Relaxed structures from a DFT study of In on Si's site near the interface of amorphous SiO2 on amorphous InGaZnO4

They can include metastable forms and reference structures, such as a clean host or a free molecule. Learned potentials proposed many of the starting structures, and made any amorphous part.

A periodic cell (Ga20In21O150Si34Zn20, net moment 1 μB), relaxed in r2SCAN:
245
Lattice="11 0 0 0 11 0 0 0 26.3236" pbc="T T T"
O 6.884 4.553 0.033
Si 9.288 10.079 0.138
O 4.733 10.314 0.077
O 7.598 9.977 0.216
O 9.748 0.561 0.4
O 6.71 1.901 0.387
O 1.534 7.501 0.524
Zn 8.838 2.164 0.589
O 4.632 3.765 0.558
Zn 0.439 5.805 0.595
Ga 6.26 0.176 0.742
O 2.157 2.52 0.733
O 2.087 10.446 0.815
In 5.391 5.808 0.927
O 9.533 6.051 0.989
O 6.621 7.483 1.166
O 9.977 9.071 1.234
In 8.608 7.578 1.91
Ga 0.923 8.737 1.914
Zn 3.001 3.894 1.984
In 1.914 1.016 2.205
O 9.063 3.241 2.171
O 1.068 4.745 2.189
O 6.057 10.8 2.507
O 4.316 5.413 2.686
Zn 4.631 9.384 2.719
O 2.74 8.471 2.83
Ga 10.706 3.616 2.859
O 10.984 7.476 3.083
O 0.75 10.256 3.149
O 6.015 2.854 3.157
O 0.466 2.023 3.333
O 3.523 10.946 3.343
O 3.149 2.551 3.448
Zn 7.875 2.505 3.467
O 8.156 8.551 3.685
Ga 5.585 4.526 3.781
Zn 3.682 7.007 3.754
O 7.047 5.644 3.902
Zn 0.816 5.909 3.913
Zn 7.432 10.305 3.858
In 5.056 1.218 4.016
O 8.574 0.847 4.219
Ga 2.26 9.852 4.162
O 5.158 8.227 4.282
O 10.391 4.517 4.506
In 10.655 0.625 4.665
In 9.967 8.174 4.772
O 2.444 6.124 4.925
Zn 6.855 7.408 4.894
Ga 2.57 2.206 5.176
O 6.207 10.909 5.29
O 1.755 0.562 5.422
In 8.441 4.941 5.364
O 4.811 4.603 5.452
O 7.321 3.171 5.561
O 2.651 9.002 5.7
O 10.514 9.853 5.741
O 4.272 1.89 5.914
O 8.612 6.953 5.855
Zn 5.077 9.319 5.978
O 0.203 6.983 6.064
In 7.932 1.236 6.345
O 10.103 1.867 6.324
O 1.896 3.562 6.29
Ga 3.193 4.99 6.278
Zn 10.888 3.653 6.358
Ga 1.898 7.517 6.5
Ga 5.683 3.529 6.73
O 6.269 7.967 6.977
O 9.46 4.773 7.294
In 2.057 10.476 7.283
O 3.044 6.399 7.431
Ga 10.021 6.629 7.487
O 4.27 10.151 7.541
Ga 4.567 0.968 7.649
O 6.184 1.876 7.589
Zn 10.046 9.843 7.613
O 8.167 10.551 7.555
O 6.612 4.904 7.713
O 4.037 3.918 7.886
Ga 7.548 8.856 7.953
O 1.544 8.595 8.125
O 2.793 1.277 8.231
O 9.253 8.133 8.28
Zn 10.376 1.656 8.362
Ga 2.421 3.06 8.409
Zn 5.713 6.618 8.368
O 0.332 10.997 8.439
O 8.519 2.228 8.512
Ga 7.989 4.029 8.639
O 0.583 3.248 8.725
O 0.397 6.16 8.736
Ga 6.882 1.451 9.411
In 2.323 6.982 9.384
O 4.401 7.643 9.464
O 5.117 0.701 9.591
Ga 10.825 4.69 9.637
O 6.914 9.085 9.685
Zn 4.879 4.127 9.785
In 4.816 9.622 9.778
O 8.992 4.9 9.942
Zn 0.883 9.607 9.91
O 6.64 3.265 10.001
O 3.155 3.054 10.229
O 6.325 6.113 10.428
O 2.767 10.089 10.441
O 3.539 5.57 10.558
In 3.092 1.085 10.767
O 7.681 0.675 10.911
O 10.401 10.365 10.923
In 8.459 9.621 10.976
O 1.417 8.016 11.056
Ga 7.977 5.872 11.214
O 0.621 4.984 11.273
Ga 4.814 6.773 11.286
O 9.907 2.466 11.43
Zn 2.44 4.284 11.54
O 9.001 7.326 11.686
In 7.856 2.604 11.837
Ga 10.754 0.897 11.945
O 4.781 8.548 11.985
O 1.482 1.579 12.152
In 0.223 6.939 12.345
O 4.082 0.244 12.384
O 7.654 4.604 12.521
O 5.79 2.378 12.614
Zn 10.735 3.804 12.58
In 2.77 9.133 12.628
O 7.691 9.488 12.952
O 4.582 5.756 13.056
Si 4.973 1.151 13.382
O 2.249 6.98 13.377
O 9.957 0.076 13.463
O 2.454 4.272 13.482
Ga 5.75 9.158 13.548
O 10.441 5.454 13.594
In 5.913 4.178 13.657
Zn 8.532 7.853 13.653
O 10.416 8.417 13.673
O 1.381 10.155 13.784
O 6.06 0.049 13.933
Zn 7.984 0.234 13.866
Si 3.129 5.726 13.9
O 8.284 2.142 14.024
O 6.621 7.573 14.02
O 10.924 2.666 14.144
In 2.019 2.178 14.225
Si 10.853 9.888 14.188
O 4.064 1.916 14.448
O 4.091 9.176 14.55
Si 9.537 2.582 14.993
Si 9.939 5.485 15.127
O 8.87 6.696 15.242
O 9.235 4.084 15.536
O 6.269 4.555 15.548
O 3.464 5.72 15.491
O 10.335 10.022 15.738
In 6.884 6.399 15.776
O 0.186 5.722 16.116
Si 3.974 9.667 16.116
O 9.707 1.556 16.228
O 1.776 2.052 16.232
O 5.33 10.481 16.41
O 2.692 10.585 16.442
O 7.861 10.793 16.495
Si 9.472 0.021 16.681
O 4.258 3.68 17.013
Si 3.611 5.144 17.01
Si 2.372 0.981 17.243
O 6.544 7.749 17.163
O 3.974 8.438 17.169
Si 6.466 0.162 17.288
O 6.213 1.768 17.34
O 2.145 5.064 17.701
Si 0.616 5.575 17.653
Si 4.884 2.519 17.927
O 4.582 6.086 17.915
Si 5.149 7.614 17.937
O 3.726 1.401 18.059
O 9.863 10.77 18.216
O 0.539 7.055 18.317
O 1.295 0.712 18.426
O 10.611 4.591 18.473
O 6.443 10.592 18.81
Si 10.859 0.677 19.124
O 10.095 2.101 19.242
O 5.324 3.157 19.362
O 5.532 8.158 19.431
Si 10.344 3.608 19.732
O 2.569 8.181 19.658
Si 1.138 7.426 19.76
Si 5.798 9.679 19.974
O 3.097 3.981 20.45
O 4.292 10.084 20.448
O 0.053 0.042 20.591
Si 4.687 3.885 20.645
O 1.365 6.053 20.574
O 0.131 8.405 20.562
O 0.637 3.544 20.685
O 9.109 4.133 20.672
O 5.178 5.423 20.843
Si 3.286 8.911 20.925
Si 1.765 4.59 21.099
O 6.699 9.796 21.302
Si 0.531 9.741 21.406
O 2.114 9.666 21.745
O 3.986 7.726 21.814
O 5.005 3.044 21.987
Si 4.953 6.453 22.073
Si 8.824 3.976 22.259
O 6.432 6.979 22.415
O 7.569 3.006 22.517
O 1.898 4.726 22.699
O 10.805 9.772 22.828
Si 6.726 10.382 22.828
O 6.055 0.853 22.914
O 8.846 8.034 22.864
Si 6.12 2.454 22.989
O 10.164 3.459 22.998
O 8.494 5.409 23.006
Si 7.798 6.875 23.225
O 8.306 10.602 23.169
O 4.345 5.581 23.329
Si 9.387 9.447 23.473
Si 2.901 5.071 23.901
O 6.043 9.382 23.875
O 5.789 2.951 24.502
Si 10.56 3.455 24.574
O 2.34 6.353 24.737
O 0.727 2.367 24.828
O 2.96 3.705 24.789
O 7.518 6.901 24.834
O 2.978 0.933 25.13
O 2.822 9.095 25.081
O 9.631 9.345 25.057
O 10.889 4.944 25.18
O 9.121 3.179 25.314
Si 2.237 2.38 25.436
In 8.692 5.276 25.634
Si 2.736 7.585 25.715
In 6.161 8.463 25.662
Si 3.138 10.485 25.901
Si 5.944 3.23 26.088
O 4.288 7.286 26.196

A periodic cell (Ga20In21O150Si34Zn20, charge +1), relaxed in r2SCAN:
245
Lattice="11 0 0 0 11 0 0 0 26.3236" pbc="T T T"
O 4.802 10.307 0.034
Si 9.327 10.1 0.144
O 7.639 9.98 0.244
O 6.756 1.905 0.369
O 9.787 0.567 0.475
O 4.689 3.748 0.542
O 1.593 7.491 0.517
Zn 8.872 2.175 0.604
Zn 0.477 5.804 0.613
O 2.21 2.514 0.75
Ga 6.3 0.185 0.751
O 2.162 10.443 0.822
In 5.435 5.797 0.896
O 9.567 6.041 0.997
O 6.648 7.481 1.149
O 10.036 9.043 1.182
In 8.634 7.59 1.881
Ga 0.971 8.728 1.909
Zn 3.049 3.888 1.992
In 1.944 1.006 2.217
O 9.1 3.245 2.191
O 1.108 4.736 2.203
O 6.074 10.808 2.516
O 4.364 5.405 2.676
Zn 4.659 9.389 2.741
O 2.784 8.466 2.841
Ga 10.746 3.607 2.874
O 0.041 7.473 3.087
O 0.789 10.254 3.142
O 6.056 2.849 3.181
O 0.51 2.02 3.369
O 3.546 10.947 3.374
Zn 7.914 2.493 3.476
O 3.192 2.56 3.475
O 8.204 8.56 3.667
Ga 5.623 4.524 3.79
Zn 3.73 6.997 3.75
O 7.089 5.632 3.901
Zn 0.865 5.901 3.912
Zn 7.457 10.304 3.861
In 5.077 1.225 4.032
O 8.604 0.84 4.237
Ga 2.283 9.839 4.175
O 5.202 8.226 4.299
O 10.437 4.509 4.524
In 10.679 0.616 4.689
In 10.002 8.149 4.772
O 2.49 6.123 4.937
Zn 6.899 7.407 4.87
Ga 2.599 2.206 5.193
O 6.235 10.918 5.306
In 8.484 4.94 5.367
O 1.778 0.571 5.454
O 4.867 4.614 5.479
O 7.355 3.177 5.601
O 2.7 8.999 5.716
O 10.62 9.816 5.73
O 8.628 6.952 5.848
O 4.302 1.899 5.946
Zn 5.117 9.316 5.997
O 0.231 6.95 6.085
O 1.931 3.564 6.333
Ga 3.246 5 6.292
In 7.918 1.223 6.361
O 10.096 1.863 6.353
Zn 10.907 3.64 6.358
Ga 1.927 7.509 6.497
Ga 5.739 3.545 6.763
O 6.303 7.979 7.012
O 9.494 4.763 7.316
In 2.094 10.466 7.295
O 3.078 6.405 7.449
Ga 10.078 6.603 7.526
O 8.254 10.518 7.489
Zn 10.106 9.804 7.59
O 4.308 10.186 7.556
Ga 4.607 1.01 7.674
O 6.227 1.908 7.66
O 6.653 4.88 7.802
O 4.068 3.924 7.914
Ga 7.607 8.863 7.959
O 1.553 8.578 8.122
O 2.811 1.292 8.261
O 9.295 8.104 8.294
Zn 10.366 1.623 8.354
Ga 2.422 3.088 8.371
Zn 5.815 6.638 8.402
O 0.367 10.99 8.44
O 8.525 2.202 8.645
Ga 8.048 4.015 8.697
O 0.587 3.208 8.757
O 0.468 6.142 8.794
In 2.389 7.008 9.393
O 4.439 7.679 9.487
O 5.115 0.755 9.633
Ga 6.897 1.496 9.578
Ga 10.905 4.662 9.678
O 6.916 9.184 9.661
In 4.823 9.677 9.731
Zn 4.868 4.1 9.814
Zn 0.779 9.575 9.886
O 9.076 4.927 9.953
O 3.112 3.076 10.237
O 6.634 3.312 10.155
O 2.724 10.059 10.342
O 6.489 6.306 10.393
In 2.92 1.081 10.618
O 3.674 5.599 10.643
O 10.214 10.37 10.797
O 1.409 8.045 11.062
In 8.298 9.633 11.116
O 7.545 0.711 11.175
Ga 8.108 5.952 11.171
O 0.713 4.903 11.337
Ga 4.946 6.869 11.256
O 9.635 2.53 11.538
Zn 2.558 4.304 11.604
O 9.158 7.38 11.693
Ga 10.46 0.908 11.807
O 1.26 1.458 12.012
O 4.836 8.623 12.024
In 7.561 2.766 12.134
O 3.878 0.211 12.283
In 0.319 6.873 12.35
In 2.758 9.204 12.514
Zn 10.696 3.742 12.588
O 7.725 4.856 12.611
O 5.518 2.397 12.809
O 7.523 9.182 13.119
O 4.917 6.192 13.158
Si 4.845 0.992 13.285
O 2.37 7.063 13.303
O 9.837 10.917 13.366
O 3.024 4.402 13.489
O 10.602 5.394 13.647
Zn 8.784 7.865 13.643
Ga 5.662 9.085 13.703
Si 3.42 5.983 13.848
O 10.658 8.35 13.782
Zn 7.883 0.128 13.852
O 1.345 10.315 13.869
O 5.954 10.973 13.859
O 8.206 2.03 14.102
O 10.851 2.529 14.123
In 1.67 1.425 14.164
Si 10.812 9.885 14.206
In 6.813 5.72 14.322
O 3.801 1.53 14.456
O 3.901 9.327 14.505
In 4.597 3.42 14.62
Si 9.476 2.523 15
O 8.652 6.532 14.996
Si 9.879 5.462 15.094
O 6.008 7.62 15.052
O 6.219 4.189 15.379
O 9.207 4.044 15.474
O 3.567 5.866 15.468
O 10.252 10.052 15.735
O 1.74 2.015 16.125
Si 3.852 9.715 16.092
O 10.991 5.838 16.185
O 9.693 1.57 16.287
O 6.488 7.855 16.432
O 5.228 10.501 16.418
O 7.777 10.869 16.428
O 2.576 10.574 16.549
Si 9.39 0.041 16.698
O 4.107 3.743 16.91
Si 3.6 5.308 16.991
O 3.935 8.398 17.033
Si 6.383 0.261 17.211
O 6.037 1.854 17.167
Si 2.254 1.021 17.257
O 2.13 5.287 17.639
Si 5.26 7.646 17.572
Si 0.532 5.621 17.673
O 4.738 6.125 17.804
Si 4.772 2.588 17.89
O 3.597 1.506 18.06
O 9.758 10.761 18.234
O 1.156 0.81 18.41
O 0.369 7.047 18.412
O 10.685 4.488 18.463
O 6.458 10.81 18.763
O 5.952 8.242 18.917
Si 10.748 0.675 19.157
O 9.969 2.082 19.329
O 5.276 3.25 19.265
O 2.534 8.007 19.635
Si 10.365 3.577 19.767
Si 1.058 7.36 19.825
Si 5.907 9.66 19.764
O 4.339 9.869 20.119
O 3.127 4.085 20.434
O 0.042 0.013 20.589
Si 4.714 3.927 20.62
O 1.222 5.978 20.631
O 0.141 8.397 20.639
O 0.695 3.431 20.67
O 9.19 4.207 20.712
O 5.285 5.43 20.818
Si 3.321 8.822 20.798
Si 1.752 4.543 21.123
O 6.689 9.726 21.169
Si 0.6 9.748 21.413
O 2.214 9.684 21.61
O 4.096 7.714 21.713
O 5.05 3.023 21.911
Si 5.034 6.439 22.062
Si 8.877 4 22.291
O 6.503 6.96 22.439
O 7.603 3.042 22.5
O 1.919 4.663 22.715
Si 6.803 10.354 22.692
O 6.134 0.832 22.757
Si 6.164 2.429 22.927
O 8.943 8.034 22.854
O 10.935 9.782 22.865
O 8.4 10.591 22.945
O 10.212 3.452 23.015
O 8.56 5.419 23.07
Si 7.877 6.901 23.248
O 4.367 5.566 23.28
Si 9.464 9.477 23.421
O 6.184 9.39 23.809
Si 2.932 5.063 23.896
O 5.799 2.863 24.454
Si 10.616 3.449 24.592
O 2.38 6.37 24.693
O 0.783 2.361 24.84
O 3.008 3.717 24.809
O 7.601 6.958 24.853
O 9.623 9.455 25.014
O 3.035 0.939 25.134
O 2.866 9.1 25.07
O 10.947 4.938 25.193
O 9.176 3.173 25.327
Si 2.291 2.383 25.452
In 8.745 5.28 25.624
In 6.209 8.492 25.636
Si 2.782 7.585 25.695
Si 3.194 10.486 25.895
Si 5.977 3.212 26.032
O 6.9 4.559 26.239
O 4.339 7.278 26.152

A periodic cell (Ga20In21O150Si34Zn20, charge -1), relaxed in r2SCAN:
245
Lattice="11 0 0 0 11 0 0 0 26.3236" pbc="T T T"
O 4.789 10.315 0.025
Si 9.317 10.066 0.12
O 7.627 9.972 0.216
O 9.779 0.554 0.332
O 6.747 1.897 0.378
O 1.57 7.513 0.538
Zn 8.868 2.143 0.607
O 4.664 3.746 0.57
Zn 0.47 5.819 0.608
Ga 6.292 0.174 0.741
O 2.194 2.518 0.757
O 2.162 10.467 0.829
In 5.421 5.794 0.926
O 9.563 6.055 0.988
O 6.668 7.455 1.143
O 10.015 9.077 1.221
In 8.647 7.585 1.915
Zn 3.009 3.906 2.017
Ga 0.96 8.74 1.959
In 1.945 1.018 2.236
O 9.075 3.247 2.16
O 1.087 4.75 2.186
O 6.057 10.808 2.499
O 4.326 5.42 2.677
Zn 4.617 9.412 2.748
Ga 10.721 3.617 2.851
O 2.736 8.499 2.869
O 6.03 2.874 3.14
O 10.98 7.482 3.085
O 0.779 10.28 3.155
O 0.468 2.022 3.324
O 3.538 10.961 3.39
Zn 7.894 2.536 3.486
O 3.155 2.562 3.475
Zn 3.684 7.02 3.749
O 8.169 8.589 3.654
Ga 5.604 4.542 3.779
O 7.072 5.65 3.85
Zn 0.807 5.916 3.931
Zn 7.453 10.339 3.856
In 5.077 1.248 4.018
O 8.598 0.873 4.218
Ga 2.252 9.905 4.246
O 5.17 8.23 4.259
O 10.399 4.526 4.479
In 10.677 0.645 4.696
In 9.956 8.178 4.783
O 2.45 6.134 4.908
Zn 6.858 7.417 4.856
Ga 2.603 2.209 5.221
O 6.223 10.939 5.275
In 8.458 4.973 5.358
O 1.791 0.565 5.469
O 7.331 3.202 5.542
O 4.844 4.665 5.455
O 2.686 9.006 5.744
O 10.587 9.841 5.71
O 8.575 6.984 5.81
O 4.332 1.962 5.912
Zn 5.098 9.326 5.953
O 0.193 6.952 6.055
O 10.108 1.907 6.317
O 1.925 3.6 6.289
Zn 10.917 3.682 6.347
Ga 3.217 5.037 6.271
In 7.943 1.276 6.359
Ga 1.872 7.534 6.504
Ga 5.697 3.578 6.741
O 6.271 7.97 6.945
O 9.508 4.798 7.237
O 3.034 6.432 7.426
In 2.151 10.461 7.432
O 8.238 10.531 7.446
Ga 10.086 6.612 7.547
O 4.348 10.209 7.495
Ga 4.615 1.022 7.647
O 6.218 1.94 7.612
Zn 10.116 9.838 7.591
O 6.654 4.943 7.705
O 4.066 3.994 7.908
Ga 7.584 8.861 7.869
O 1.457 8.561 8.112
O 2.837 1.389 8.158
O 9.281 8.134 8.238
O 0.352 0.049 8.401
Zn 10.375 1.684 8.356
Ga 2.432 3.151 8.395
Zn 5.761 6.631 8.39
O 8.515 2.253 8.52
O 0.59 3.273 8.709
Ga 7.997 4.053 8.658
O 0.471 6.162 8.783
In 2.383 7.034 9.406
Ga 6.88 1.524 9.486
O 4.451 7.629 9.453
O 5.123 0.744 9.59
O 6.912 9.123 9.582
Ga 10.855 4.687 9.666
In 4.831 9.633 9.74
O 9.034 5.068 9.783
Zn 4.838 4.159 9.859
Zn 0.844 9.613 9.921
O 2.748 10.181 9.889
O 6.623 3.345 10.041
O 3.098 3.099 10.251
O 6.386 6.145 10.54
In 2.983 1.077 10.588
O 3.545 5.604 10.649
O 10.301 10.377 10.779
In 8.395 9.623 10.931
O 7.599 0.742 11.006
O 1.525 8.13 11.147
Ga 8.086 5.895 11.21
O 9.738 2.505 11.324
O 0.592 4.984 11.321
Ga 4.862 6.77 11.39
Zn 2.39 4.306 11.619
O 9.095 7.383 11.637
Ga 10.564 0.947 11.761
O 4.747 8.595 11.947
O 1.361 1.424 11.971
In 7.627 2.715 12.004
O 3.849 0.101 12.251
In 0.206 6.969 12.325
Zn 10.299 3.935 12.542
O 8.265 4.617 12.486
O 5.508 2.339 12.558
In 2.77 9.082 12.796
O 7.661 9.498 12.838
Si 4.81 0.988 13.204
O 4.615 6.02 13.178
O 9.982 0.084 13.362
O 2.168 7.081 13.513
Ga 5.791 9.11 13.5
O 2.755 4.351 13.553
Zn 8.533 7.872 13.634
Zn 7.916 0.206 13.665
O 10.685 5.479 13.688
O 10.495 8.446 13.665
O 5.925 0.004 13.808
O 1.395 10.294 13.916
O 8.222 2.049 14.026
O 10.849 2.625 14.026
Si 3.182 5.925 13.96
In 1.671 1.52 14.105
In 4.735 3.641 14.155
O 6.615 7.671 14.172
Si 10.818 9.926 14.158
O 3.813 1.712 14.295
O 4.061 9.164 14.561
Si 9.494 2.547 14.933
O 6.378 4.164 15.042
Si 9.939 5.478 15.11
O 8.8 6.599 15.153
In 6.788 6.064 15.395
O 9.246 4.051 15.472
O 3.476 5.799 15.583
O 10.295 10.052 15.699
O 1.702 1.744 16.124
Si 4.056 9.567 16.145
O 9.698 1.573 16.213
O 0.09 5.75 16.198
O 5.333 10.52 16.37
O 7.854 10.8 16.506
O 2.74 10.364 16.644
Si 9.456 0.042 16.658
O 4.296 3.716 16.889
Si 3.492 5.127 17.078
O 4.283 8.294 17.09
Si 2.355 0.837 17.25
O 6.585 6.869 17.232
Si 6.465 0.178 17.266
O 6.195 1.784 17.316
O 2.015 4.827 17.658
Si 0.539 5.499 17.69
Si 4.862 2.536 17.869
O 3.688 1.446 17.979
Si 5.26 7.322 17.954
O 4.265 6.029 18.168
O 9.881 10.76 18.184
O 0.601 6.974 18.358
O 1.322 0.679 18.493
O 10.518 4.563 18.533
O 6.46 10.587 18.778
Si 10.86 0.632 19.137
O 10.097 2.052 19.287
O 5.272 3.187 19.298
O 5.71 8.077 19.347
O 2.606 8.156 19.634
Si 10.311 3.562 19.779
Si 1.199 7.371 19.782
Si 5.868 9.598 19.907
O 4.357 10.003 20.364
O 3.092 3.893 20.517
Si 4.69 3.854 20.638
O 1.456 6.021 20.616
O 0.187 8.341 20.588
O 0.024 10.969 20.598
O 0.619 3.535 20.712
O 9.077 4.064 20.724
O 5.174 5.389 20.843
Si 3.327 8.885 20.892
Si 1.772 4.542 21.145
O 6.743 9.741 21.257
Si 0.57 9.693 21.409
O 2.166 9.67 21.704
O 4.03 7.71 21.79
O 5.079 2.988 21.944
Si 4.972 6.423 22.07
Si 8.839 3.93 22.317
O 6.46 6.92 22.409
O 7.607 2.945 22.607
O 1.887 4.686 22.744
O 8.881 7.99 22.839
O 10.868 9.704 22.845
Si 6.777 10.327 22.782
O 6.086 0.791 22.886
Si 6.14 2.391 22.997
O 10.2 3.435 23.028
O 8.513 5.371 23.042
O 8.361 10.562 23.104
Si 7.822 6.847 23.229
O 4.345 5.561 23.32
Si 9.425 9.402 23.453
O 6.117 9.322 23.838
Si 2.905 5.073 23.923
O 5.751 2.872 24.5
Si 10.601 3.453 24.604
O 2.359 6.377 24.73
O 2.984 3.724 24.829
O 7.552 6.901 24.833
O 0.767 2.365 24.852
O 9.629 9.307 25.042
O 3.021 0.947 25.131
O 2.849 9.106 25.084
O 10.931 4.947 25.189
O 9.164 3.182 25.343
Si 2.274 2.386 25.465
In 8.719 5.272 25.645
Si 2.763 7.598 25.724
In 6.196 8.459 25.662
Si 3.184 10.497 25.9
Si 5.955 3.208 26.074
O 4.315 7.285 26.194
O 6.884 4.548 26.282

A periodic cell (Ga20In21O150Si34Zn20, charge +2, net moment 1 μB), relaxed in r2SCAN:
245
Lattice="11 0 0 0 11 0 0 0 26.3236" pbc="T T T"
O 4.785 10.293 0.066
O 7.638 9.972 0.249
Si 9.326 10.105 0.151
O 6.749 1.901 0.37
O 9.777 0.566 0.529
O 4.686 3.745 0.547
O 1.593 7.482 0.515
Zn 8.863 2.178 0.602
Zn 0.471 5.802 0.607
Ga 6.299 0.179 0.747
O 2.207 2.502 0.754
O 2.137 10.418 0.826
In 5.429 5.796 0.885
O 9.558 6.039 1
O 6.618 7.498 1.164
O 10.037 9.037 1.182
In 8.61 7.596 1.855
Ga 0.974 8.737 1.881
Zn 3.064 3.874 1.977
In 1.943 0.998 2.214
O 9.109 3.239 2.2
O 1.114 4.728 2.199
O 6.085 10.813 2.52
O 4.369 5.405 2.678
Zn 4.675 9.383 2.713
O 2.811 8.459 2.831
Ga 10.756 3.601 2.874
O 0.076 7.478 3.086
O 6.069 2.849 3.191
O 0.796 10.246 3.151
O 0.529 2.022 3.388
O 3.551 10.941 3.371
Zn 7.923 2.489 3.477
O 3.205 2.557 3.477
Zn 3.746 6.992 3.745
O 8.211 8.562 3.66
Ga 5.625 4.526 3.786
O 7.09 5.635 3.91
Zn 0.892 5.895 3.879
Zn 7.469 10.307 3.852
In 5.077 1.225 4.023
Ga 2.301 9.812 4.155
O 8.614 0.84 4.256
O 5.214 8.231 4.307
O 10.448 4.506 4.528
In 10.695 0.604 4.683
In 10.015 8.141 4.75
O 2.494 6.132 4.945
Zn 6.91 7.411 4.866
Ga 2.601 2.204 5.189
O 6.252 10.922 5.305
In 8.493 4.94 5.358
O 1.78 0.572 5.468
O 4.871 4.612 5.478
O 7.37 3.175 5.614
O 2.694 8.996 5.718
O 10.606 9.811 5.729
O 8.632 6.956 5.84
O 4.305 1.892 5.947
Zn 5.134 9.32 5.995
O 0.226 6.959 6.093
O 1.935 3.562 6.338
Zn 10.913 3.644 6.348
Ga 3.254 4.999 6.295
In 7.913 1.215 6.362
O 10.114 1.848 6.372
Ga 1.929 7.496 6.478
Ga 5.749 3.548 6.761
O 6.319 7.986 7.017
O 9.498 4.767 7.316
In 2.114 10.461 7.284
O 3.077 6.41 7.449
Ga 10.079 6.604 7.53
O 8.258 10.534 7.525
Zn 10.101 9.792 7.573
O 4.321 10.185 7.552
Ga 4.608 1.012 7.672
O 6.23 1.907 7.664
O 6.651 4.884 7.805
O 4.07 3.924 7.912
Ga 7.61 8.872 7.981
O 1.544 8.596 8.135
O 2.805 1.284 8.265
O 9.3 8.107 8.3
Zn 10.358 1.631 8.359
Ga 2.421 3.087 8.363
Zn 5.819 6.643 8.401
O 0.353 10.988 8.451
O 8.532 2.216 8.645
Ga 8.051 4.028 8.695
O 0.585 3.2 8.766
O 0.473 6.143 8.796
In 2.393 7.003 9.389
O 4.438 7.687 9.483
O 5.115 0.754 9.634
Ga 6.899 1.502 9.565
Ga 10.904 4.663 9.677
O 6.92 9.176 9.682
In 4.828 9.68 9.746
Zn 4.87 4.102 9.81
Zn 0.782 9.571 9.873
O 9.077 4.938 9.953
O 3.112 3.081 10.229
O 6.637 3.311 10.157
O 2.707 10.066 10.336
O 6.482 6.3 10.391
In 2.92 1.089 10.617
O 3.663 5.606 10.641
O 10.23 10.374 10.779
O 1.388 8.064 11.053
In 8.308 9.62 11.139
O 7.559 0.707 11.153
Ga 8.102 5.957 11.171
O 0.704 4.908 11.34
Ga 4.941 6.87 11.252
O 9.628 2.529 11.537
Zn 2.549 4.303 11.596
O 9.146 7.394 11.694
Ga 10.465 0.914 11.812
O 1.261 1.464 12.01
O 4.831 8.625 12.02
In 7.553 2.766 12.141
O 3.886 0.206 12.265
In 0.31 6.875 12.35
In 2.757 9.214 12.522
Zn 10.683 3.748 12.59
O 7.722 4.86 12.61
O 5.513 2.4 12.805
O 7.522 9.181 13.137
O 4.913 6.189 13.15
Si 4.845 0.991 13.274
O 2.367 7.066 13.284
O 9.82 10.898 13.339
O 3.013 4.405 13.481
O 10.589 5.398 13.647
Zn 8.781 7.864 13.661
Ga 5.656 9.084 13.704
Si 3.415 5.985 13.837
O 10.656 8.345 13.782
O 5.953 10.972 13.845
Zn 7.88 0.113 13.929
O 1.335 10.32 13.856
O 8.199 2.024 14.107
O 10.837 2.519 14.11
In 1.662 1.426 14.167
Si 10.804 9.883 14.197
In 6.802 5.729 14.314
O 3.794 1.518 14.44
O 3.895 9.331 14.501
In 4.555 3.414 14.628
Si 9.47 2.523 15.003
O 8.639 6.526 15.003
Si 9.873 5.462 15.1
O 5.994 7.615 15.052
O 6.242 4.138 15.323
O 9.201 4.043 15.471
O 3.58 5.859 15.455
O 10.242 10.06 15.72
O 1.756 2.049 16.113
Si 3.846 9.729 16.09
O 10.986 5.84 16.185
O 9.698 1.573 16.287
O 6.479 7.86 16.427
O 5.228 10.511 16.403
O 7.776 10.877 16.408
O 2.573 10.6 16.532
Si 9.39 0.044 16.7
O 4.137 3.757 16.889
Si 3.596 5.315 16.987
O 3.928 8.413 17.031
Si 6.381 0.265 17.207
O 6.039 1.858 17.164
Si 2.251 1.045 17.25
O 2.127 5.273 17.623
Si 5.252 7.659 17.575
Si 0.529 5.619 17.675
O 4.732 6.135 17.794
Si 4.78 2.597 17.891
O 3.592 1.528 18.054
O 9.754 10.762 18.233
O 1.14 0.833 18.386
O 0.382 7.046 18.411
O 10.679 4.487 18.461
O 6.46 10.809 18.754
O 5.952 8.247 18.914
Si 10.743 0.683 19.154
O 9.955 2.085 19.33
O 5.28 3.268 19.259
O 2.542 7.999 19.643
Si 10.36 3.579 19.77
Si 1.063 7.358 19.83
Si 5.907 9.665 19.765
O 4.338 9.872 20.114
O 3.127 4.088 20.425
O 0.054 0.016 20.577
Si 4.714 3.938 20.62
O 1.218 5.973 20.634
O 0.144 8.399 20.637
O 0.695 3.425 20.663
O 9.192 4.218 20.718
O 5.281 5.441 20.819
Si 3.325 8.824 20.804
Si 1.751 4.536 21.12
O 6.688 9.734 21.17
Si 0.603 9.752 21.409
O 2.216 9.687 21.61
O 4.103 7.725 21.724
O 5.051 3.03 21.906
Si 5.034 6.444 22.069
Si 8.878 4.005 22.296
O 7.602 3.05 22.503
O 6.504 6.959 22.453
O 1.92 4.645 22.713
Si 6.799 10.362 22.693
O 6.129 0.839 22.761
Si 6.162 2.436 22.925
O 8.944 8.04 22.873
O 10.932 9.793 22.858
O 8.394 10.596 22.95
O 10.212 3.451 23.017
O 8.564 5.42 23.09
O 4.363 5.564 23.282
Si 7.878 6.905 23.261
Si 9.466 9.489 23.423
O 6.172 9.401 23.812
Si 2.931 5.051 23.893
O 5.796 2.873 24.454
Si 10.613 3.439 24.593
O 2.369 6.355 24.691
O 0.777 2.349 24.847
O 3.005 3.706 24.813
O 7.599 6.962 24.868
O 9.638 9.488 25.017
O 3.029 0.924 25.148
O 2.861 9.09 25.069
O 10.943 4.927 25.201
O 9.171 3.163 25.326
Si 2.287 2.372 25.452
In 8.743 5.273 25.617
In 6.196 8.489 25.627
Si 2.777 7.571 25.685
Si 3.182 10.47 25.902
Si 5.975 3.21 26.032
O 4.336 7.267 26.138
O 6.9 4.554 26.252
